Computed values

1. monoclinic Sn3Mg3Se2Te4 (C2/m, monoclinic): MACE-MPA-0 (machine-learned potential) E_form -0.62 eV/atom
2. cubic Cu3LaO4 (Pm-3n, cubic): HSE06 (remark: doubtful: it includes the strain energy of another functional's geometry) E_form -1.33 eV/atom